Computed values

DFT-PBEsol run on Hf1 Sb1 (space group #221), constrained to the HfPb lattice finished: density of states within about 0.2 eV of the Fermi energy = 1.112 states/eV per atom, average band velocity magnitude at EF = 4.390 10⁵ m/s
SCAN run on Ni7 Pt1 Si8 (space group #8) finished: density of states within about 0.4 eV of the Fermi energy = 0.278 states/eV per atom
DFT-PBE run on Li2Co3TaO8 (space group R-3m) (remark: without LO-TO splitting) finished: highest Γ-point phonon frequency = 690 cm-1
PET-MAD-S 1.6 (machine-learned potential) run on TiSiC2 (space group P3m1) finished: bulk elastic modulus = 183 GPa
DFT-PBE run on Hf3NbO8 (space group P-4m2) finished: formation enthalpy = -3.12 eV atom⁻¹
Stillinger-Weber (force field) run on Cd4HgTe5 (space group Imm2) finished: lowest zone-centre optic mode frequency (negative when imaginary) = 39.81 cm-1
DFT-PBEsol run on As1 In1 Ni2 O6 (space group #146), constrained to the InSbNi2O6 lattice (remark: without LO-TO splitting) finished: highest Γ-point phonon frequency = 580 cm-1
DFT-PBE run on Pb2TiSnO6 (space group Amm2) finished: cell length a = 3.994 angstrom, length of lattice vector b = 7.990 angstrom, unit-cell parameter c = 8.667 angstrom, ρ = 8.129 g cm⁻³, nearest-neighbor distance averaged over all atoms = 2.047 angstrom, minimum first-shell distance around Ti = 1.772 angstrom
GFN1-xTB (tight binding) run on Mo1 Se2, two-dimensional structure, biaxial strain ε∥ = +1.5% finished: average electron effective mass = 0.57 m_e
DFT-PBE run on Ga1 In3 S1 Se3, two-dimensional structure finished: E_vac − E_VBM = 6.02 eV
DFT-PBE run on Ga1 O6 Ta1 Ti1 (space group #102), P = 2.5 GPa finished: atomic volume = 10.9 Å³ per atom
DFT-PBEsol run on Nb1 S4 Sc1 (space group #82) finished: lowest zone-centre optic mode frequency (negative when imaginary) = 64.91 cm-1
GFN1-xTB (tight binding) run on Ga4Al4As7Sb (space group Pm) finished: atomic volume = 23.4 Å³ per atom
DFT-PBE run on Ba2 O6 Sn1 Zr1 (space group #225), uniaxial strain ε = +1.5% along [111] finished: cell length a = 8.428 angstrom, ρ = 6.443 g cm⁻³, nearest-neighbor distance averaged over all atoms = 2.276 angstrom, minimum first-shell distance around Ba = 2.961 angstrom, d_max from Ba to its first coordination shell = 3.002 angstrom, mean transverse normal strain = -0.368 %
DFT-PBEsol run on Fe3 Sb1 (space group #221) (remark: without LO-TO splitting) finished: highest Γ-point phonon frequency = 253 cm-1
DFT-r2SCAN run on As3 Cs1 Hg4 (space group #123) finished: formation enthalpy = -0.03 eV atom⁻¹